Calculated properties

We ran DFT-PBEsol on the (100) surface plane of InRh2Zr2 in P4/mbm (7.5-Å-thick slab) and found that its DOS within ~0.2 eV of E_F is 0.683 states/eV per atom. We ran TM on MoCoNi in P3m1 and found that its net spin moment is 0.39 μB/atom.